DFT results

r2SCAN predicts that the Co vacancy on Si-terminated fluorite CoSi2(111) (bulk-truncated surface, most stable termination) (remark: not checked against measurements; this ideal face wouldn't be stable in equilibrium) has a ΔEf^eff vs. stoichiometric bulk at 300 °C of 0.10 eV. RPBE gives substitutional Al on the Os sublattice paired with a single Os vacancy in cubic OsAl in Pm-3m, no. 221 (remark: the same calculation in r2SCAN missed its lab check on diffusion in compounds; uses lower magnetic states in which it wasn't relaxed) an effective formation energy at 300 °C and exact stoichiometry of 2.20 eV. r2SCAN gives the Si vacancy on Si-terminated fluorite NiSi2(111) (bulk-truncated surface, most stable termination) (remark: not checked against measurements; which defect holds an off-stoichiometry is unsure; this ideal face wouldn't be stable in equilibrium) a ΔEf^eff vs. stoichiometric bulk at 300 °C of 0.94 eV. RPBE gives a vacant molybdenum site in tetragonal pentamolybdenum trisilicide (Mo5Si3) in I4/mcm, no. 140 (remark: the same calculation in r2SCAN missed its lab check on diffusion in compounds) an effective formation energy at 300 °C and exact stoichiometry of 1.00 eV. PBEsol gives interstitial rhodium in cubic rhodium silicide (RhSi) in P213, no. 198 (remark: not checked against measurements) an effective formation energy at 300 °C and exact stoichiometry of 4.26 eV. RPBE predicts that the Al vacancy on Sc-terminated CsCl-type ScAl(111) (ideal cut, lowest-energy termination) (remark: not checked against measurements; this ideal face wouldn't be stable in equilibrium) has a ΔEf^eff vs. stoichiometric bulk at 300 °C of 1.03 eV. RPBE gives the Zr vacancy on the Si/Zr-terminated (111) surface of CrB-type ZrSi (bulk-truncated surface, most stable termination) (remark: not checked against measurements) a ΔEf^eff vs. stoichiometric bulk at 300 °C of 1.13 eV. r2SCAN gives Cu vacancy in CuAl2 in I4/mcm (remark: this method missed its lab check on diffusion in compounds) an effective formation energy at 300 °C and exact stoichiometry of 0.84 eV.